With SCAN, we obtain for Mn3WV8 (space group P-4m2) (remark: doubtful: it includes the strain energy of another functional's geometry) a mixing enthalpy with respect to Fd-3m WV2 and Fd-3m MnV2 of 14.75 meV/atom.
Calculations on MnW3V8 (space group P-4m2) with SCAN (remark: doubtful: it includes the strain energy of another functional's geometry) yield a mixing enthalpy with respect to Fd-3m WV2 and Fd-3m MnV2 of 24.05 meV/atom.